Computed values

At the optB88-vdW level, intermetallic Tc₂Al (I4/mmm) shows a lowest optical phonon at the zone centre (negative if imaginary) of 253.5 cm⁻¹.

At the MACE-MPA-0 (machine-learned potential) level, La₄Zr₃O₁₂ (lanthanum zirconium oxide) (R3̄) shows a lowest optical phonon at the zone centre (negative if imaginary) of 58.28 cm⁻¹.